DFT results

| crystal | space group | system | method | remark | result |
|---|---|---|---|---|---|
| GaVO4 | Cmcm | - | DFT-PBEsol | doubtful | average electron effective mass 2.89 m_e |
| Ti4C2GeSn | P-6m2 | In_Sn, 1 in 4 | DFT-PBEsol | - | substitution energy 0.1 eV |
| indium iron tantalum oxide InFeTa2O8 | Cm | - | DFT-PBEsol | doubtful: two programs disagree under PBEsol | reflectance at 589 nm 22.29 %; 589 nm refractive index 2.763; extinction coefficient k at 589 nm 0.246; extinction coefficient k at 193 nm 1.340 |
| intermetallic Pd6AlIn | Fm-3m | - | optB88-vdW | - | N(E) within ~0.4 eV of EF 0.766 states/eV per atom |